Computed values

formula & symmetry & case & method & calculated band gap [eV] \\
\hline
Al3 K2 & #139 & - & HSE & 0.5 \\
SrNiCoSn2 & P4/nmm & +1% biaxial strain in the (001) plane & GGA-PBEsol & 0.0 \\
As2 B5 N2 P1 & #160 & - & HSE & 1.0 \\
Nb2RuIrO8 & Imm2 & - & PBEsol+DMFT & 0.4 \\